{"formula": "Pca2₁ Hf0.5Zr0.5O2 with Sc on 12.5% and W on 6.25% of the cation sites", "case": "0 GPa, Hf13Zr13Sc4W2O64 quasirandom supercell, single configuration", "xc": "PBEsol", "mean static dielectric constant at fixed strain": 25.6, "clamped static relative permittivity along a (long axis)": 21.8, "low-frequency dielectric constant along [010], clamped cell": 28.3, "static k value along the polar c axis at fixed strain": 26.8}
{"formula": "Y-doped monoclinic HfO2 (P21/c) with Y on 12.5% of cation sites and charge-compensating vacancies on 3.12% of O sites", "case": "Hf28Y4O62 SQS supercell, one configuration, matched to the polar phase's (001) plane at +2% biaxial strain, own lowest-energy orientation", "xc": "r2SCAN+rVV10", "remark": "not checked against measurements", "mean static dielectric constant at fixed strain": 17.1, "low-frequency clamped dielectric constant normal to the film, long and twofold axes in-plane": 19.0, "one third of the trace of the optical dielectric tensor": 4.44, "smallest principal component of the clamped static dielectric tensor": 15.0, "intermediate principal static dielectric constant at constant strain": 17.3, "maximum principal value of the clamped static dielectric tensor (constant strain)": 19.0}
{"formula": "tetragonal polymorph of HfO2 (P42/nmc) with 6.25% of its cation sites taken by La and 6.25% by V", "case": "0 GPa, Hf28La2V2O64 quasirandom supercell, single configuration", "xc": "r2SCAN", "remark": "the same calculation in r2SCAN+rVV10 missed its lab check; the tetragonal cell is distorted, and is tetragonal only on average; the cell is held, and may deform if free; linear only in small fields", "mean static dielectric constant at fixed strain": 41.3, "smallest principal component of the clamped static dielectric tensor": 22.3, "intermediate principal static dielectric constant at constant strain": 49.0, "maximum principal value of the clamped static dielectric tensor (constant strain)": 52.7}
{"formula": "monoclinic-phase HfO2 (P21/c) with 1.56% of anion sites occupied by S", "case": "Hf32O63S supercell, cell shape and volume relaxed to zero stress", "xc": "PBEsol", "mean static dielectric constant at fixed strain": 19.0, "smallest principal component of the clamped static dielectric tensor": 15.5, "intermediate principal static dielectric constant at constant strain": 19.6, "maximum principal value of the clamped static dielectric tensor (constant strain)": 21.8}
{"formula": "P42/nmc tetragonal HfO2, Lu on 6.25% of cation sites, compensating O vacancies on 1.56% of O sites", "case": "Hf30Lu2O63 SQS supercell, one configuration, matched to the polar phase's (111) plane at +2% biaxial strain, own lowest-energy orientation", "xc": "PBEsol", "remark": "the same calculation in r2SCAN+rVV10 missed its lab check; the tetragonal cell is distorted, and is tetragonal only on average", "mean static dielectric constant at fixed strain": 28.7, "out-of-plane static permittivity at fixed strain, fourfold axis about 55° from the film normal": 25.2, "smallest principal component of the clamped static dielectric tensor": 20.5, "intermediate principal static dielectric constant at constant strain": 29.9, "maximum principal value of the clamped static dielectric tensor (constant strain)": 35.7}
{"formula": "Pca2₁ HfO2 with Ba on 3.12% and W on 3.12% of the cation sites", "case": "0 GPa, Hf30BaWO64 quasirandom supercell, single configuration", "xc": "PBEsol", "mean static dielectric constant at fixed strain": 24.5, "clamped static relative permittivity along a (long axis)": 21.6, "low-frequency dielectric constant along [010], clamped cell": 27.4, "static k value along the polar c axis at fixed strain": 24.5}
{"formula": "Sc/H co-substituted polar orthorhombic Hf0.5Zr0.5O2, Sc at 3.12% of the cation sublattice and H at 1.56% of the anion sublattice", "case": "0 GPa, Zr16Hf15ScO63H quasirandom supercell, single configuration", "xc": "PBEsol", "mean static dielectric constant at fixed strain": 24.0, "clamped static relative permittivity along a (long axis)": 21.1, "low-frequency dielectric constant along [010], clamped cell": 26.2, "static k value along the polar c axis at fixed strain": 24.9}
{"formula": "Pca2₁ ZrO2 with Si on 3.12% and Ti on 3.12% of the cation sites", "case": "0 GPa, Zr30SiTiO64 quasirandom supercell, single configuration", "xc": "HSE06", "remark": "the polar phase is strongly distorted; linear only in small fields", "mean static dielectric constant at fixed strain": 35.0, "clamped static relative permittivity along a (long axis)": 20.0, "low-frequency dielectric constant along [010], clamped cell": 34.5, "static k value along the polar c axis at fixed strain": 50.5}
{"formula": "t-phase HfO2 (P42/nmc) doped with 12.5% La (cation-site basis) and 6.25% F (anion-site basis)", "case": "0 GPa, Hf28La4O60F4 quasirandom supercell, single configuration", "xc": "HSE06", "remark": "the same calculation in r2SCAN+rVV10 missed its lab check; the tetragonal cell is distorted, and is tetragonal only on average", "mean static dielectric constant at fixed strain": 27.2, "smallest principal component of the clamped static dielectric tensor": 25.1, "intermediate principal static dielectric constant at constant strain": 27.2, "maximum principal value of the clamped static dielectric tensor (constant strain)": 29.3}
{"formula": "(Si, Ce) co-doped monoclinic ZrO2 (P21/c) with 3.12% Si and 3.12% Ce on the cation sites", "case": "0 GPa, Zr30SiCeO64 quasirandom supercell, single configuration", "xc": "HSE06", "mean static dielectric constant at fixed strain": 19.2, "smallest principal component of the clamped static dielectric tensor": 16.5, "intermediate principal static dielectric constant at constant strain": 19.6, "maximum principal value of the clamped static dielectric tensor (constant strain)": 21.5}
{"formula": "Pca2₁ HfO2 with Y on 9.38% and V on 9.38% of the cation sites", "case": "0 GPa, Hf26Y3V3O64 quasirandom supercell, single configuration", "xc": "HSE06", "remark": "the polar phase is strongly distorted; linear only in small fields; functionals disagree widely", "mean static dielectric constant at fixed strain": 28.8, "clamped static relative permittivity along a (long axis)": 23.2, "low-frequency dielectric constant along [010], clamped cell": 30.1, "static k value along the polar c axis at fixed strain": 33.1}
{"formula": "(Y, P) co-doped monoclinic HfO2 (P21/c) with 6.25% Y and 6.25% P on the cation sites", "case": "0 GPa, Hf28Y2P2O64 quasirandom supercell, single configuration", "xc": "LDA", "mean static dielectric constant at fixed strain": 16.8, "smallest principal component of the clamped static dielectric tensor": 14.3, "intermediate principal static dielectric constant at constant strain": 16.6, "maximum principal value of the clamped static dielectric tensor (constant strain)": 19.6}
{"formula": "(Al, V) co-doped monoclinic ZrO2 (P21/c) with 3.12% Al and 3.12% V on the cation sites", "case": "0 GPa, Zr30AlVO64 quasirandom supercell, single configuration", "xc": "HSE06", "mean static dielectric constant at fixed strain": 20.2, "smallest principal component of the clamped static dielectric tensor": 16.7, "intermediate principal static dielectric constant at constant strain": 20.9, "maximum principal value of the clamped static dielectric tensor (constant strain)": 23.1}
{"formula": "16-formula-unit rock-salt MgO cell with 1 Hf on the Mg sublattice and 1 empty Mg site", "case": "lowest-energy ordering found, zero-stress cell, space group I4/mmm, pseudocubic lattice parameters a ≤ b ≤ c, single domain at 0 K under fixed strain", "xc": "LDA", "remark": "the same calculation in r2SCAN+rVV10 missed its lab check; r2SCAN+rVV10 misses the rise in permittivity seen in real (Be,Mg)O films", "average static dielectric constant": 11.0, "εa(0)": 10.9, "static dielectric constant along b": 10.9, "static dielectric tensor component εcc": 11.3}
{"formula": "P21/c monoclinic ZrO2 with 3.12% Y and 3.12% Gd cation-site substitution and 1.56% compensating O-site vacancies", "case": "0 GPa, Zr30YGdO63 quasirandom supercell, single configuration", "xc": "PBEsol", "mean static dielectric constant at fixed strain": 20.3, "smallest principal component of the clamped static dielectric tensor": 17.1, "intermediate principal static dielectric constant at constant strain": 20.9, "maximum principal value of the clamped static dielectric tensor (constant strain)": 22.8}
{"formula": "P21/c monoclinic HfO2 with 3.12% La and 3.12% Y cation-site substitution and 1.56% compensating O-site vacancies", "case": "0 GPa, Hf30LaYO63 quasirandom supercell, single configuration", "xc": "PBEsol", "mean static dielectric constant at fixed strain": 18.7, "smallest principal component of the clamped static dielectric tensor": 15.7, "intermediate principal static dielectric constant at constant strain": 19.5, "maximum principal value of the clamped static dielectric tensor (constant strain)": 20.8}
{"formula": "(K, Ta) co-doped Ruddlesden-Popper Sr4Ti3O10 (2 K on Sr sites and 2 Ta on Ti sites per 2 formula units)", "case": "lowest-energy configuration found, zero stress, SG C2, ideal RP axes a ≤ b, single-domain, 0 K, strain held fixed", "xc": "PBEsol", "remark": "the same calculation in r2SCAN+rVV10 missed its lab check; the Ruddlesden-Popper cell can't hold tilts that may lower it; a very soft mode makes the permittivity uncertain along one axis; the cell is polar, so this may be a frozen ferroelectric's response", "average static dielectric constant": 142, "εa(0)": 203, "static dielectric constant along b": 203, "static dielectric tensor component εcc": 20.8}
{"formula": "tetragonal polymorph of HfO2 (P42/nmc) with 12.5% of its cation sites taken by Al and 6.25% by W", "case": "0 GPa, Hf26Al4W2O64 quasirandom supercell, single configuration", "xc": "PBEsol", "remark": "the same calculation in r2SCAN+rVV10 missed its lab check; the tetragonal cell is distorted, and is tetragonal only on average", "mean static dielectric constant at fixed strain": 32.1, "smallest principal component of the clamped static dielectric tensor": 19.1, "intermediate principal static dielectric constant at constant strain": 30.6, "maximum principal value of the clamped static dielectric tensor (constant strain)": 46.5}
{"formula": "polar orthorhombic Pca21 phase of ZrO2 codoped with nitrogen on 3.12% and chlorine on 3.12% of the anion sites", "case": "Zr32O60N2Cl2 supercell, cell shape and volume relaxed to zero stress", "xc": "r2SCAN", "mean static dielectric constant at fixed strain": 26.8, "clamped static relative permittivity along a (long axis)": 22.9, "low-frequency dielectric constant along [010], clamped cell": 28.1, "static k value along the polar c axis at fixed strain": 29.4}